{"formula": "monoclinic hafnium oxide", "sg": "P21/c", "case": "Ca-S pair (CaHf–SO), net charge +2, oxygen site of coordination number 3, defect symmetry C1", "xc": "HSE06 at r2SCAN's lattice", "mean distance from S to 2 O neighbours (for the defect's S) [Å]": 1.626}